r2SCAN run on wurtzite BeO (P63mc), Re on Be's site finished: net atomic charge of Re from Bader analysis, defect charge state +4 = 2.78 e, net atomic charge of Re from Bader analysis, defect charge state +3 = 2.48 e, net atomic charge of Re from Bader analysis, defect charge state +2 = 2.06 e, net atomic charge of Re from Bader analysis, defect charge state +1 = 1.61 e, net atomic charge of Re from Bader analysis, defect charge state 0 = 1.14 e, net atomic charge of Re from Bader analysis, defect charge state -1 = 0.62 e
r2SCAN run on ordered Ga0.25Al0.75P (#215), aluminum-site rhenium (Re(Al)), ordered alloy finished: net atomic charge of Re from Bader analysis, defect charge state +2 = 0.74 e, net atomic charge of Re from Bader analysis, defect charge state +1 = 0.66 e, net atomic charge of Re from Bader analysis, defect charge state 0 = 0.56 e, net atomic charge of Re from Bader analysis, defect charge state -1 = 0.46 e